DFT results

| Crystal | Space group | Theory | Result | experiment |
|---|---|---|---|---|
| F | I4/m, no. 87 | HSE06+D3 | density 1.798 g/cm3 | F2 (solid): density 1.9 g/cm³ |
| ScPtCoIn | F-43m, no. 216 | r²SCAN | density 10.37 g/cm3; average distance from each atom to its closest neighbor 2.782 Å; cell parameter a 6.424 Å; mean Pt-site bond distance (CN = 8) 2.782 Å | - |
| Sr3CaS2O2 | Cmmm, no. 65 | r²SCAN | density 3.739 g/cm3; average distance from each atom to its closest neighbor 2.736 Å; cell parameter a 8.013 Å; b-axis length 11.03 Å; c-axis length 4.011 Å; average distance between O and its 6 nearest neighbours 2.809 Å | - |
| Mg2PbZnSe4 | I-42m, no. 121 | HSE | density 4.661 g/cm3; average distance from each atom to its closest neighbor 2.568 Å; cell parameter a 6.222 Å; c-axis length 11.73 Å; mean Pb-site bond distance (CN = 4) 2.940 Å | - |